{"formula": "BeF4Mg", "sg": "Cmcm, No. 63", "xc": "DFT (r2SCAN)", "volume per atom [Å³ per atom]": 10.5}
{"formula": "NaBaAlF6", "sg": "F-43m", "xc": "DFT (PBE)", "calculated lowest direct bandgap [eV]": 7.16}
{"formula": "As4ClLiO6", "sg": "R-3m, No. 166", "xc": "r²SCAN+rVV10", "enthalpy of formation [eV per atom]": -1.38}
{"formula": "F4O3V2", "sg": "P-1, No. 2", "xc": "r²SCAN+U", "enthalpy of formation [eV per atom]": -2.61}
{"formula": "Ni4Sb2O9", "sg": "Cc", "xc": "r²SCAN+U", "volume per atom [Å³ per atom]": 10.6}
{"formula": "Ba2F6HLi", "sg": "Amm2, No. 38", "xc": "r²SCAN+rVV10", "volume per atom [Å³ per atom]": 12.6}
{"formula": "LiMnScSe3", "sg": "P6322", "xc": "r²SCAN+rVV10", "maximum magnetic moment on an individual atom [μ_B]": 4.33, "spontaneous magnetization [T]": 0.00, "energy of the lowest non-ferromagnetic order relative to the ferromagnetic state [meV per magnetic atom]": -73}
{"formula": "CsCuNi2S4", "sg": "Cmmm", "xc": "DFT (r2SCAN)", "volume per atom [Å³ per atom]": 24.0}